Simulation summary

According to DFT (PBE), Ti2Sb(001) [I4/mmm] (7.4 Å film) has a theoretical bandgap of 0.00 eV.
Experiment gives bulk CdSe (zinc blende, F-43m) a band gap of 1.71 eV. At the DFT (PBEsol) level, sphalerite-type cadmium(II) selenide(110) (11.0 Å film) shows a theoretical bandgap of 1.16 eV.
According to AM05, LaBiAl2O6 [P4/mmm] has a theoretical bandgap of 3.04 eV.
According to DFT (PBE), Nb2W4Ta [Fmm2] has a theoretical bandgap of 0.00 eV.
According to HSE06@PBE, In2Al2P3Sb [Amm2] has a theoretical bandgap of 1.23 eV.
At the DFT (PBEsol) level, Fe5Ni [Cmmm] shows a theoretical bandgap of 0.00 eV.
According to DFT (PBE), HfFeSe(110) [F-43m] (8.1 Å film) (remark: doubtful) has a theoretical bandgap of 0.00 eV.
According to HSE06@PBE, BaSeS(010) [Cc] (7.2 Å film) has a theoretical bandgap of 2.05 eV.
According to DFT (PBE), HfSiC2(11-20) [R3m] (9.9 Å film) has a theoretical bandgap of 0.81 eV.
When Sn3N4 (γ, spinel, Fd-3m) is measured, the band gap is 1.55 eV. According to PBE+D3(BJ), β-tritin tetranitride [P63/m] has a theoretical bandgap of 0.20 eV.
At the HSE06 hybrid DFT level, RuSeTe [Pmn21] shows a theoretical bandgap of 1.35 eV.
According to HSE06@PBE, BaZnPF(100) [P4/nmm] (6.3 Å film) has a theoretical bandgap of 1.53 eV.
In experiments on bulk C (diamond, Fd-3m), the band gap is 5.45 eV (298 K). At the DFT (PBEsol) level, the (0001) surface of lonsdaleite (C) [P63/mmc] (14.6 Å film, hydrogen-capped) shows a theoretical bandgap of 2.35 eV.
At the HSE06@PBE level, LiYNCl(11-20) [R3m] (3.5 Å film) shows a theoretical bandgap of 2.81 eV.
At the DFT-LDA level, rock-salt titanium(IV) carbide(001) (6.4 Å film) shows a theoretical bandgap of 0.00 eV.
At the DFT (PBE) level, La2ScFeO6(11-20) [P-6m2] (3.8 Å film) (remark: not the ground state) shows a theoretical bandgap of 0.42 eV.